Simulation summary

Q: What does an optimally tuned hybrid with spin-orbit coupling give for NaYO₄ (space group Fddd, no. 70)?
A: The calculated E_gap is 6.27 eV.

Task: estimate the GW (G0W0 from r2SCAN) result for graphitic carbon nitride (space group P6̄m2, no. 187) (start: r²SCAN).
Answer: calculated E_gap 3.56 eV

Q: What does r²SCAN give for UBeO₄ (space group Cmcm, no. 63)?
A: The calculated E_gap is 2.09 eV.

Task: estimate the DD-r2SCANH with spin-orbit coupling result for chalcopyrite lithium aluminum telluride.
Answer: calculated E_gap 3.35 eV